crystal	symmetry	case	method	electron affinity [eV]
vacancy-ordered double perovskite Cs2SnBr6	Fm-3m	(111) surface, 12.5 Å film	r²SCAN	4.52
rhombohedral MgPb3S4(11-20) surface	R-3m, rhombohedral	4.0 Å slab	HISS	2.53
tetragonal Na4OI2(100) surface	I4/mmm, tetragonal	6.9 Å slab	r²SCAN	2.05
orthorhombic MgHgS2(100) surface	Pna21, orthorhombic	14.2 Å slab	vdW-DF2	4.41